wurtzite GaN (space group P63mc), interstitial W, charge +1, spin 1/2, about Cs symmetry, nucleus: Ga with 4 N at 1.88 to 1.96 Å, 3.51 Å from the atom with the most spin
functional: HSE06
remark: the isotropic part lacks core polarization
gallium-69 hyperfine parameter along the principal axis of weakest coupling: 53.3 MHz
middle principal value of A(⁶⁹Ga) by magnitude: 53.5 MHz
largest-magnitude principal value of the ⁶⁹Ga hyperfine tensor: 61.6 MHz